With r2SCAN+SOC, we obtain for Ir2Ru2La2AsP3 in C2, monoclinic a formation energy of -1.1 eV per atom.

Calculations on UNCl in P4/nmm, tetragonal with HSE06 (remark: doubtful: it includes the strain energy of another functional's geometry) yield a formation energy of -2.0 eV per atom.

Calculations on AlGaIn2S6 in C2/c, monoclinic with r2SCAN yield a formation energy of -0.9 eV per atom.

Calculations on SnNiPdZr in F-43m, cubic with r2SCAN-L (remark: doubtful: it includes the strain energy of another functional's geometry) yield a formation energy of -0.5 eV per atom.